Simulation summary

1. BiLaMnO6 (P312, trigonal): DFT (PBEsol) (remark: not the ground state) shear modulus (Hill average) 50.07 GPa, Young's modulus (Hill average) 133.7 GPa, elastic constant C11 233.3 GPa, elastic constant C12 127.6 GPa, elastic constant C13 94.77 GPa, elastic constant C33 158.4 GPa
2. Ba2MgAs2 (Cmc21): PET-MAD-S 1.6 (machine-learned potential) shear modulus (Hill average) 23.59 GPa, Young's modulus (Hill average) 58.47 GPa, Poisson's ratio (Hill average) 0.239, longitudinal speed of sound in a polycrystal 3.888 km/s, transverse speed of sound in a polycrystal 2.276 km/s, elastic Debye temperature 234.9 K
3. CuSr2 (I4/mmm, tetragonal): DFT (PBEsol) shear modulus (Hill average) 12.11 GPa, Young's modulus (Hill average) 30.57 GPa, elastic constant C11 46.93 GPa, elastic constant C12 10.47 GPa, elastic constant C13 10.41 GPa, elastic constant C33 37.46 GPa
4. Bi4ClI3S4 (P3m1, trigonal): PET-OMat-S+D3(BJ) (machine-learned potential) shear modulus (Hill average) 11.97 GPa, Young's modulus (Hill average) 30.46 GPa, elastic constant C11 57.64 GPa, elastic constant C12 19.48 GPa, elastic constant C13 10.03 GPa, elastic constant C33 25.53 GPa
5. GeNbRh (F-43m, cubic): SevenNet-l3i5+D3(BJ) (machine-learned potential) shear modulus (Hill average) 33.26 GPa, Young's modulus (Hill average) 94.01 GPa, elastic constant C11 214.4 GPa, elastic constant C12 164.2 GPa, elastic constant C44 40.17 GPa, Poisson's ratio (Hill average) 0.413
6. Al4CoCuTi4 (Amm2, orthorhombic): EAM (force field) (remark: doubtful: it relaxed to a cell whose proportions differ from the given one's by over 8%) shear modulus (Hill average) 30.33 GPa, Young's modulus (Hill average) 80.38 GPa, highest zone-centre vibration of the computed cell 297.9 cm⁻¹, energy of mixing from Ti2CoAl2 and Ti2CuAl2 in the I4mm structure 1.440 meV/atom, Poisson's ratio (Hill average) 0.325, longitudinal speed of sound in a polycrystal 5.189 km/s
7. GePt4Si (P4/mmm, tetragonal): MACE-MPA-0 (machine-learned potential) shear modulus (Hill average) 31.80 GPa, Young's modulus (Hill average) 89.72 GPa, elastic constant C11 238.4 GPa, elastic constant C12 173.8 GPa, elastic constant C13 168.3 GPa, elastic constant C33 156.5 GPa
8. AsGaIn2N2 (P3m1, trigonal): MACE-MPA-0 (machine-learned potential) shear modulus (Hill average) 33.76 GPa, Young's modulus (Hill average) 89.69 GPa, elastic constant C11 147.9 GPa, elastic constant C12 63.87 GPa, elastic constant C13 55.24 GPa, elastic constant C33 140.7 GPa